Zr8Ge2C3N3 (space group P-3m1), neutral Zr vacancy (next to 6 N), 48-atom cell by HSE12s → density of states N(E) averaged over approximately EF ± 0.4 eV 0.246 states/eV per atom
Fe4Bi2O9 (space group Pbam, #55), Bi-site Mg, 1 out of 4 by GGA-PBEsol (remark: not the ground state; doubtful: the moment doesn't fit the electron count, so bands are partly filled on this k-mesh) → density of states N(E) averaged over approximately EF ± 0.4 eV 0.617 states/eV per atom, spin polarization ratio near the Fermi energy -45.08 %, total spin moment per cell 22.64 Bohr magnetons, largest local magnetic moment (spin contribution) 3.327 Bohr magnetons
Al6PtY2Ge4 (space group R-3m, #166), neutral Ge on the Al site (next to 3 Ge and 1 Pt), supercell size: 52 atoms by r2SCAN+SOC → density of states N(E) averaged over approximately EF ± 0.4 eV 0.256 states/eV per atom
Al2Ni3Ca (space group P6/mmm, #191), neutral Al on the Ni site, supercell size: 36 atoms by HSE → density of states N(E) averaged over approximately EF ± 0.4 eV 0.342 states/eV per atom
V2NbTa3C6 (space group P4mm, #99), vanadium-site Zr (site 1 of 2), 1 out of 8 by HSE → density of states N(E) averaged over approximately EF ± 0.4 eV 0.286 states/eV per atom
Ga2PtMg6 (space group P-62m, #189) by GGA-PBEsol → density of states N(E) averaged over approximately EF ± 0.4 eV 0.351 states/eV per atom
Nb4N5 (space group I4/m, #87) by r2SCAN-L → density of states N(E) averaged over approximately EF ± 0.4 eV 0.242 states/eV per atom
full-Heusler AlCo2Mn, Co-site Zr, 1 out of 16 by GGA-PBEsol (remark: doubtful: two programs disagree under PBEsol) → density of states N(E) averaged over approximately EF ± 0.4 eV 0.669 states/eV per atom
Ta2Nb2VN5 (space group P-6m2) by AM05 → density of states N(E) averaged over approximately EF ± 0.4 eV 0.152 states/eV per atom
Al2Co (space group P4/mmm, #123), neutral vacancy on the Co sublattice, supercell size: 24 atoms by GGA-PBEsol → density of states N(E) averaged over approximately EF ± 0.4 eV 0.471 states/eV per atom
Zr3HfC4 (space group R-3m, #166), C-site N (next to 6 Zr), 1 out of 16 by rev-vdW-DF2 → density of states N(E) averaged over approximately EF ± 0.4 eV 0.157 states/eV per atom
InAgNi4 (space group F-43m, #216), Ni-site Fe, 1 out of 16 by optB88-vdW → density of states N(E) averaged over approximately EF ± 0.4 eV 0.995 states/eV per atom, spin polarization ratio near the Fermi energy -4.69 %, total spin moment per cell 3.27 Bohr magnetons, largest local magnetic moment (spin contribution) 2.611 Bohr magnetons
VNb2Hf2C5 (space group R-3m, #166), neutral vacancy on the C sublattice (next to 6 Hf), supercell size: 40 atoms by mBEEF → density of states N(E) averaged over approximately EF ± 0.4 eV 0.369 states/eV per atom
Sc4CaSe5 (space group C2/m, #12), Sc-site Hf (site 1 of 2), 1 out of 12 by HSE → density of states N(E) averaged over approximately EF ± 0.4 eV 0.327 states/eV per atom
NbO-type molybdenum mononitride by r²SCAN → density of states N(E) averaged over approximately EF ± 0.4 eV 0.350 states/eV per atom
HfV6Ga6 (space group Immm), neutral V vacancy (site 1 of 2), 26-atom cell by HSE → density of states N(E) averaged over approximately EF ± 0.4 eV 0.578 states/eV per atom